DFT results

Formula  Symmetry  Case  Functional  Remark  Result
TiNiAl2  Pmc2_1  at the lattice parameters of TiPtAl2  GGA-PBEsol  -  density of states within about 0.2 eV of the Fermi energy 0.813 states/eV per atom
IrNiGe  P6_3/mmc  -  rSCAN  -  density of states within about 0.2 eV of the Fermi energy 0.499 states/eV per atom
V6GaSn  Pm-3  FM spin arrangement  DFT-LDA  -  density of states within about 0.2 eV of the Fermi energy 1.785 states/eV per atom; largest single-site spin moment (m_max) 0.000 Bohr magnetons
SrYCo4C4  F222  -3% biaxial strain in the (001) plane, other dimensions held  GGA-PBE  -  density of states within about 0.2 eV of the Fermi energy 0.647 states/eV per atom
Pd2Ni2GeSi3  Pm  -  r²SCAN  -  density of states within about 0.2 eV of the Fermi energy 0.252 states/eV per atom
Nb4TiN5  I4/mmm  (100) in-plane biaxial strain of +0.5%  GGA-PBE  -  density of states within about 0.2 eV of the Fermi energy 0.464 states/eV per atom; strain energy per atom 0.878 meV atom⁻¹; average in-plane normal stress (+ tensile, − compressive) 2.428 GPa
CuRu3  R-3m  at the lattice parameters of CuAl3  rSCAN  -  density of states within about 0.2 eV of the Fermi energy 1.056 states/eV per atom
HfTaSnO6  Imm2  -  r²SCAN  -  density of states within about 0.2 eV of the Fermi energy 0.114 states/eV per atom
CaCuZrO4  I4mm  -  GGA-PBE  doubtful  density of states within about 0.2 eV of the Fermi energy 0.095 states/eV per atom
CoNiGeSi  Pmc21  -  GGA-PBE  -  density of states within about 0.2 eV of the Fermi energy 0.344 states/eV per atom
Fe2CoAl  P4/mmm  -  revPBE  -  density of states within about 0.2 eV of the Fermi energy 0.810 states/eV per atom; Fermi-surface average of vF 2.382 10⁵ m/s; spin polarisation of the electronic states near the Fermi level -69.04 %; largest single-site spin moment (m_max) 2.421 Bohr magnetons
Hf3TiN4  Imm2  -  rVV10  -  density of states within about 0.2 eV of the Fermi energy 0.278 states/eV per atom